According to DFT-r2SCAN, monoclinic rubidium potassium ruthenium fluoride (Rb2KRuF6) (C2/m, No. 12) has a site-projected magnetic moment of Ru of 0.64 μB.
At the r2SCAN+U+rVV10 level, tetragonal potassium sodium manganese chloride (K2NaMnCl6) (I4/m, No. 87) shows a site-projected magnetic moment of Mn of 3.76 μB.